Computed values

| formula | symmetry | case | method | remark | result |
|---|---|---|---|---|---|
| bare Ru(0001) surface | - | N atom (in C10H24N3W; bonded to C and W, and to Ru of the surface; one of 2 alike) of reacted W(NtBu)2(NMe2)2 (split into C10H24N3W (on Ru) and C2H6N (on Ru)), coverage = 0.63/nm2 | PBEsol ΔSCF on r²SCAN+rVV10 geometries | its lab check passed, but had no case like this; other products may be lower | binding energy of the N 1s photoemission line (zero at the Fermi level, calibrated using one measured line) 397.25 eV |
| β-Ga2O3 | C2/m | F on O's site next to a vacancy of O, charge +1, on the O site with 3 Ga at 1.84 to 1.94 Å, atom: O with 4 Ga at 1.89 to 2.06 Å, 2.6 Å from the defect | r2SCAN | - | ground-state Bader charge of O -1.30 e; change in O Bader charge relative to the perfect crystal 0.01 e |